{"formula": "monoclinic BiNbBr₈ (bismuth niobium bromide)", "sg": "C2/m, no. 12", "xc": "HSE06@PBE", "computed smallest direct gap [eV]": 1.443}
{"formula": "NbW2MoSi8", "sg": "P2/m", "case": "+1% biaxial strain in the (010) plane", "xc": "DFT-r2SCAN", "density of states within about 0.4 eV of the Fermi level [states/eV per atom]": 0.199}
{"formula": "tetragonal BaCaTi₂O₆ (barium calcium titanium oxide)", "sg": "P4/mmm, no. 123", "case": "+1.6% [110] uniaxial strain, lateral dimensions fixed", "xc": "DFT-r2SCAN", "mean distance to the nearest neighbour [Å]": 2.114, "shortest distance from Ba to its first shell of neighbours [Å]": 2.779, "longest distance from Ba to its first shell of neighbours [Å]": 2.865}
{"formula": "cubic SnSiO₄", "sg": "F4̄3m, no. 216", "xc": "DFT-PBE", "remark": "doubtful", "lattice constant a [Å]": 8.188, "mean distance from the Sn site to its 4 nearest neighbours [Å]": 1.915}
{"formula": "rhombohedral MgSO", "sg": "R3, no. 146", "xc": "MACE-MPA-0 (machine-learned potential)", "volume [Å³/atom]": 13.9}
{"formula": "monoclinic Ir₂B₃ (iridium boride)", "sg": "C2/m, no. 12", "case": "uniaxial strain ∥ [001]: -1.5%", "xc": "DFT-PBE", "volume [Å³/atom]": 10.2}
{"formula": "tetragonal Pb₂SnGe (lead tin germanide)", "sg": "P4̄m2, no. 115", "case": "uniaxial strain ∥ [110]: -1%", "xc": "DFT (LDA)", "density of states within about 0.2 eV of the Fermi level [states/eV per atom]": 0.138, "energy relative to the unstrained cell [meV/atom]": 0.391, "uniaxial stress, positive in tension [GPa]": -0.389}
{"formula": "monoclinic AgGaSeTe", "sg": "Cc, no. 9", "case": "under biaxial strain of -1.2% in the (001) plane", "xc": "PW91", "mean electron effective mass [m_e]": 0.04}
{"formula": "rhombohedral PbSnS₃ (lead tin sulfide)", "sg": "R3m, no. 160", "case": "under biaxial strain of +2.4% in the (0001) plane", "xc": "rev-vdW-DF2", "volume [Å³/atom]": 24.6}
{"formula": "orthorhombic Zn₅SeTe₄", "sg": "Imm2, no. 44", "case": "under biaxial strain of +2.25% in the (001) plane", "xc": "DFT-PBEsol", "volume [Å³/atom]": 27.1}
{"formula": "Sr6MnNb2O12", "sg": "C2/m", "xc": "PBE+U", "lattice constant a [Å]": 17.23, "lattice constant b [Å]": 5.762, "lattice constant c [Å]": 7.032, "β of the conventional cell [°]": 113.9}
{"formula": "orthorhombic intermetallic Fe₇Co", "sg": "Immm, no. 71", "xc": "DFT-PBEsol", "density of states within about 0.2 eV of the Fermi level [states/eV per atom]": 0.842, "spin polarisation near the Fermi level [%]": 34.45, "largest spin moment on one atom [μB]": 2.502}
{"formula": "spinel CdCr2Se4", "sg": "Fd-3m", "measured": "saturation moment per atom 0.86 μB (spinel, 4.2 K)", "xc": "revPBE", "net magnetic moment [μB/atom]": 0.86}
{"formula": "ZB indium(III) phosphide", "case": "uniaxial strain ∥ [001]: +2.4%", "measured": "unstrained InP (F-43m): band gap 1.41 eV (direct)", "xc": "GW (G₀W₀@PBE)", "computed band gap [eV]": 1.06}
{"formula": "Al4PAsSb2", "sg": "Cm", "xc": "PET-OMAD-S (machine-learned potential)", "volume [Å³/atom]": 25.1}
{"formula": "AlInN2", "sg": "R3m", "case": "+2% biaxial strain in the (0001) plane, other dimensions held", "measured": "Al0.5In0.5N (alloy, wurtzite, P63mc): optical gap 2.56 eV (film, sputtered on sapphire, degenerate n-type 10^20-10^21 cm-3, Burstein-Moss shifted)", "xc": "HSE06@PBE", "computed smallest direct gap [eV]": 1.813}